Computed values

We ran DFT-r2SCAN on an extra H atom in amorphous W4N (in one cell, at the highest saddle of the easiest endless path, with nearby atoms W 1.85, W 1.87, W 1.88 Å away) (remark: a learned potential made the glass) and found that its imaginary vibrational frequency of H in the fixed host (lowest of three modes) is 591 cm⁻¹, its vibrational frequency of H in the fixed host (middle of three modes) is 1291 cm⁻¹ and its vibrational frequency of H in the fixed host (highest of three modes) is 1676 cm⁻¹.